rev-vdW-DF2//r2SCAN+rVV10 gives a neutral In atom on Ga's site in clean GaN (11-20) facet (surface cell area 1.14 nm²) (remark: r2SCAN+rVV10 missed its lab check) a segregation energy from the fifth atomic layer to the top atomic layer (negative if favourable) of -0.36 eV, a segregation energy from the fifth atomic layer to the second atomic layer (negative if favourable) of -0.06 eV, a total-energy difference E3 − E5 for segregation from the fifth to the third atomic layer of -0.07 eV and a segregation energy from the fifth atomic layer to the fourth atomic layer (negative if favourable) of 0.03 eV.